First-principles data

low-density amorphous InGaZnO4 (5.24 g/cm³), Ga atom (bonded to 4 O at 1.83 to 1.85 Å), defect-free, melt-quenched sample 3 | HSE06 on r2SCAN geometries (remark: such values missed their lab check; a learned potential made the glass) | quadrupole coupling C_Q of ⁷¹Ga: -12.0 MHz
amorphous Ga2O3, Ga atom (bonded to 5 O; 3.21 Å from the defect) at an O vacancy (charge +2; the missing O was bonded to 4 Ga; nearest metals Ga at 1.9 Å, Ga at 2.1 Å, Ga at 2.4 Å, Ga at 2.6 Å and Ga at 3.1 Å) | HSE06 on r2SCAN geometries (remark: such values missed their lab check; a learned potential made the glass) | quadrupole coupling C_Q of ⁷¹Ga: -15.9 MHz
amorphous oxide with a metal composition of In:Ga:Zn = 1:2:1, Ga atom (bonded to 5 O; 3.72 Å from the defect) at interstitial H (charge -1; as a hydroxyl; nearest metals Ga at 2.4 Å, In at 2.5 Å, Ga at 3.0 Å, In at 3.3 Å and Ga at 3.3 Å) | LAK on r2SCAN geometries (remark: such values missed their lab check; a learned potential made the glass; metals trap two of the electrons, and in HSE06 such forms are almost never as stable as charge +1; includes a lasting rearrangement of the glass) | quadrupole coupling C_Q of ⁷¹Ga: -21.9 MHz